formula; space group; system; method; remark; result
Ta2Mo3; P4/mmm; (110) surface, 4.5 Å film; r2SCAN; doubtful; density of states within about 0.2 eV of the Fermi energy 1.303 states/eV per atom
Fr2NaRhF6; #225; cadmium substitutional on sodium (Cd_{Na}), 1/4 substitution; r2SCAN; -; "cell length a 8.859 angstrom; average bond length at the dopant site (6 nearest neighbors) 2.305 angstrom; per-atom volume change ΔV/V0 -0.161 %"
ScZr9In2; #123; -; r2SCAN; -; density of states within about 0.4 eV of the Fermi energy 1.046 states/eV per atom
Sr3AuIn3Ge2; #157; neutral strontium vacancy (V_{Sr}), pure-element reservoirs, 27-atom supercell; LDA; doubtful: it includes the strain energy of another functional's geometry; energy of formation 3.48 eV
CoNiAl6; #160; neutral aluminum vacancy (V_{Al}) (site 1 of 6), 32 atoms/cell; PBEsol; -; "average displacement of first-nearest-neighbor atoms away from the defect site -0.030 angstrom; largest displacement of a host atom 0.085 angstrom"
fcc Au; -; substitutional arsenic dopant (As_{Au}), 1/27 substitution; MGGAC; -; density of states within about 0.4 eV of the Fermi energy 0.245 states/eV per atom
Co3Pt2Al(110) surface; #123; slab thickness = 7.6 Å; r²SCAN+rVV10; -; vacuum work function 4.83 eV
LiCo6Ge6; P-31m; -; r2SCAN; -; "cell length a 5.008 angstrom; cell parameter along the c axis 7.550 angstrom"